Calculated properties

r²SCAN gives LiLu2RuO6 (P21/c) (-1.6% uniaxial strain along [010]) a maximum spin magnetic moment on a single atom of 1.761 Bohr magnetons, an E_strained − E_unstrained of 1.553 meV/atom and a stress along the uniaxial loading direction (positive for tension) of -2.843 GPa.

LAK gives rhombohedral CdMn2TiO6 (R3) (on the lattice of CdMn2SnO6) a maximum spin magnetic moment on a single atom of 4.472 Bohr magnetons.

r²SCAN gives Hf3VP4 (P3m1) (remark: doubtful) a maximum spin magnetic moment on a single atom of 1.744 Bohr magnetons.

mTASK predicts that monoclinic V2Se2BrCl (Pm) has a maximum spin magnetic moment on a single atom of 2.321 Bohr magnetons.

r²SCAN gives rhombohedral CdRhF6 (R-3) a maximum spin magnetic moment on a single atom of 0.645 Bohr magnetons.

LDA gives tetragonal In2MnSnS4 (I-42m) a maximum spin magnetic moment on a single atom of 4.579 Bohr magnetons.

HSE06 predicts that rhombohedral GdScO2 (R-3m) has a maximum spin magnetic moment on a single atom of 6.846 Bohr magnetons.

B3LYP gives LiVI3 (P63/mmc) (remark: not the ground state) a maximum spin magnetic moment on a single atom of 2.818 Bohr magnetons.